First-principles data

We ran r2SCAN on Y4AuAl3 (space group P4/mmm) and found that its elastic shear modulus is 34.8 GPa, its Young's modulus E is 89.7 GPa, its Poisson's ratio σ is 0.29, its ρ is 5.61 g cm⁻³, its B is 71.3 GPa and its universal anisotropy is 1.9.
We ran r2SCAN on hexagonal Nb₃ZnC₂ (space group P6₃/mmc, no. 194) and found that its elastic shear modulus is 125 GPa, its Young's modulus E is 309 GPa, its Poisson's ratio σ is 0.24, its ρ is 7.56 g cm⁻³, its B is 193 GPa and its universal anisotropy is 0.18.